Computed values

[HSE] Bi2Sb2TeSe5 (space group P21/m): theoretical band gap = 0.7 eV
[r²SCAN] BaO6TiY2 (space group C2/m): density = 5.61 g/cm³, energy above competing phases = 80 meV/atom, cohesive energy = 6.76 eV/atom